Simulation summary

crystal & system & functional & remark & log10 of the equilibrium fractional coverage by the intact molecule, ignoring reactions (250 °C) \\
\hline
amorphous SiO2 with 4.1 OH per nm² & pentanenitrile adsorbed, 1.45 nm² cell, gas at 10 Pa & transition-state theory on r2SCAN+rVV10 & not checked against measurements; one patch of a glass that a learned potential made; the slab has a lower form & -2.8 \\